At the r2SCAN+rVV10 with HSE06 band edges level, F-43m InAs(110) on Cmcm CaPtO3(110) shows a barrier height for holes going from the film to the substrate of -0.06 eV and a barrier height for electrons going from the substrate to the film of -2.88 eV.

At the r2SCAN+rVV10 with HSE06 band edges level, a film of tetragonal NbO2(100) on hexagonal MoTe2(0001) shows a barrier height for holes going from the film to the substrate of -0.17 eV and a barrier height for electrons going from the substrate to the film of 0.14 eV.

At the r2SCAN+rVV10 with HSE06 band edges level, a film of cubic AlAs(110) on tetragonal CuAlSe2(110) shows a barrier height for holes going from the film to the substrate of 0.26 eV and a barrier height for electrons going from the substrate to the film of -0.07 eV.

According to hybrid DFT (HSE06), a film of tetragonal CuInSe2(110) on tetragonal AlInP2(100) [zincblende (110)] (remark: not checked against measurements) has a barrier height for holes going from the film to the substrate of 0.30 eV and a barrier height for electrons going from the substrate to the film of -1.14 eV.